Computed values

PBEsol run on tetragonal As2 In4 P1 Sb1 [I-4] finished: cell volume per atom = 29.0 A^3/atom
BLYP run on orthorhombic Bi1 Na1 O6 Sn2 [Cmm2] finished: electron effective mass = 0.29 m0
SevenNet-0 (machine-learned potential) run on HfNbO4 [Pc] (remark: without LO-TO splitting) finished: ω_max(Γ) = 579 cm⁻¹
r²SCAN run on monoclinic Ca2 O6 Rh1 Zn1 [C2/m], under 2.5 GPa pressure finished: maximum spin magnetic moment on a single atom = 1.481 μ_B, median ħω of optical transitions = 1.173 eV